Simulation summary

anti-CdI2-type Ti₂O; rev-vdW-DF2; magnetic moment per atom: 0.00 μB/atom
hexagonal NaRh₆Sb₄ (space group P-6m2, hexagonal); r2SCAN+rVV10; magnetic moment per atom: 0.00 μB/atom
TaGa2 (space group Cmcm); DFT (r2SCAN); magnetic moment per atom: 0.00 μB/atom
trigonal Cr₂C (space group P-31m, trigonal); DFT (PBEsol); magnetic moment per atom: 0.00 μB/atom
wurtzite GaN (space group P6₃mc, hexagonal); DFT (r2SCAN); magnetic moment per atom: 0.00 μB/atom
tetragonal Zr₃Tc₂Ga (space group P4/mmm, tetragonal); DFT (r2SCAN); magnetic moment per atom: 0.00 μB/atom
tetragonal ReAlGe (space group I4mm, tetragonal); DFT (r2SCAN); magnetic moment per atom: 0.00 μB/atom
SrAg2Si2 (space group I4/mmm); DFT (r2SCAN); magnetic moment per atom: 0.00 μB/atom
Cu2CdSiTeS3 (space group Cm); r2SCAN+rVV10; magnetic moment per atom: 0.00 μB/atom
orthorhombic Ag₂S (space group P2₁2₁2₁, orthorhombic); DFT (r2SCAN); magnetic moment per atom: 0.00 μB/atom
tetragonal LaNi₄Zn₈ (space group I4/mmm, tetragonal); DFT (r2SCAN); magnetic moment per atom: 0.00 μB/atom
monoclinic InIr₂O₆ (space group P2₁/m, monoclinic); DFT (r2SCAN); magnetic moment per atom: 0.00 μB/atom
rhombohedral Zr₈C₄N (space group R-3m, rhombohedral); DFT (r2SCAN); magnetic moment per atom: 0.00 μB/atom
orthorhombic InSbSe (space group Pnma, orthorhombic); r2SCAN+rVV10; magnetic moment per atom: 0.00 μB/atom
Zr2N (space group P-31m); DFT (r2SCAN); magnetic moment per atom: 0.00 μB/atom
hexagonal ZnMoN₂ (space group P6₃/mmc, hexagonal); DFT (r2SCAN); magnetic moment per atom: 0.00 μB/atom
V2B (space group I4/m); DFT (r2SCAN); magnetic moment per atom: 0.00 μB/atom
triclinic Zr₁₅VO₃₂ (space group P1, triclinic); r2SCAN+U (remark: the magnetic order is undecided); magnetic moment per atom: 0.02 μB/atom
hexagonal BaTaS₃ (space group P6₃/mmc, hexagonal); DFT (r2SCAN); magnetic moment per atom: 0.00 μB/atom
trigonal In₂TeO₆ (space group P321, trigonal); DFT (r2SCAN); magnetic moment per atom: 0.00 μB/atom
MgRh2 (space group Pnma); r2SCAN+rVV10; magnetic moment per atom: 0.00 μB/atom
orthorhombic NaSrCu (space group Cmcm, orthorhombic); DFT (r2SCAN); magnetic moment per atom: 0.00 μB/atom
tetragonal CuZn₂AlTe₄ (space group I-42m, tetragonal); hybrid DFT (HSE06); magnetic moment per atom: 0.00 μB/atom
Lu7Pd2Te2 (space group Imm2); r2SCAN+rVV10; magnetic moment per atom: 0.00 μB/atom
NiPt2 (space group Pnma); DFT (r2SCAN); magnetic moment per atom: 0.54 μB/atom
triclinic HfSe₂S (space group P-1, triclinic); r2SCAN+rVV10; magnetic moment per atom: 0.00 μB/atom
monoclinic InAsTe₃ (space group P2₁/m, monoclinic); r2SCAN+rVV10; magnetic moment per atom: 0.00 μB/atom
SnP3 (space group R-3m); DFT (PBEsol); magnetic moment per atom: 0.00 μB/atom
tetragonal FePd₄ (space group I4/m, tetragonal); DFT (r2SCAN); magnetic moment per atom: 0.92 μB/atom
triclinic Li₅Ni₂(PO₄)₃ (space group P-1, triclinic); r2SCAN+U; magnetic moment per atom: 0.00 μB/atom
orthorhombic Dy₅Ru₂Te₂ (space group Cmcm, orthorhombic); DFT (r2SCAN) (remark: 4f moments left out); magnetic moment per atom: 0.00 μB/atom
monoclinic Ni₃Sb₂Te₂ (space group Cm, monoclinic); r2SCAN+rVV10; magnetic moment per atom: 0.00 μB/atom